First-principles data

Within r²SCAN, Au3K2 (Immm, orthorhombic) is found to have a magnetization M of 0.0 Bohr magnetons per atom.